Task: estimate the r2SCAN meta-GGA result for a near-interface H_i at the GaAs(001)/pseudomorphic Al0.25Ga0.75As interface (2.8 Å into the Al0.25Ga0.75As from interface 1, bonded to 1 As + 1 Ga at charge +1, bonded to 1 Al at charge -1) (remark: one site in one model; one charge is only metastable; the same calculation in HSE06 missed its lab check).
Answer: transition level above valence band of GaAs (0/-1) -0.02 eV

Task: estimate the r²SCAN ΔSCF result for an O atom (neighbours Ga at 1.77 Å (which has 4 O), Ga at 1.90 Å (5 O); 3.57 Å from the defect) at an O vacancy holding one H (charge -1; as H on metal; the missing O was bonded to 3 Ga; nearest metals Ga at 1.6 Å, Ga at 2.1 Å, Ga at 2.2 Å, Zn at 3.2 Å and Ga at 3.6 Å) in Ga-Zn-O in the amorphous phase (Ga:Zn at. ratio 5:1) (remark: not checked against measurements; a learned potential made the glass; metals trap two of the electrons; without the cell's charged background, about 0.2 eV higher per unit of positive charge).
Answer: core-level O 1s binding-energy shift (relative to its element's mean in the defect-free film) -1.23 eV

Task: estimate the r²SCAN+rVV10 result for 2L GaSe in the parallel AbbA BccB structure (under a vertical pressure of 2 GPa, sites lettered from the bottom, anions in capitals) (remark: not checked against measurements).
Answer: valence band maximum relative to the vacuum above (at 0.14 of the way from Γ to K) -5.592 eV, share of the valence band maximum on layer 1 from the bottom 49 %, share of the valence band maximum on layer 2 from the bottom 51 %, conduction band minimum relative to the vacuum above (at Γ) -3.696 eV, share of the conduction band minimum on layer 1 from the bottom 50 % and share of the conduction band minimum on layer 2 from the bottom 50 %

Q: What does r²SCAN on HSE06 geometries give for the (Mg_Hf–v_O) defect complex in hafnium zirconate [#7] (polar orthorhombic phase, Hf and Zr in alternate (001) planes, charge +1, spin 1/2, on the O site with 2 Hf and 1 Zr at a mean 2.11 Å, about C1 symmetry, nucleus: Zr with 7 O at 2.10 to 2.22 Å, 2.15 Å from the atom with the most spin) (remark: this charge is never the stable one; the isotropic part lacks core polarization; in a test radical the isotropic part was over 25% off the all-electron value)?
A: The axial ⁹¹Zr hyperfine coupling b (A∥ = a + 2b) is 0.53 MHz.